LAK on r2SCAN geometries predicts that an O atom (bonded to 1 In, 2 Ga and 1 Zn; 3.80 Å from the defect) at an O vacancy holding one H (charge -1; as H on metal; the missing O was bonded to 1 Ga and 2 Zn; nearest metals Zn at 1.3 Å, Zn at 1.6 Å, Ga at 1.7 Å, In at 3.1 Å and Zn at 3.5 Å) in low-density a-InGaZnO₄ model with ρ = 5.24 g·cm⁻³ (remark: such values missed their lab check; a learned potential made the glass; metals trap two of the electrons, and in HSE06 such forms are almost never as stable as charge +1) has a ¹⁷O C_Q of -1.75 MHz.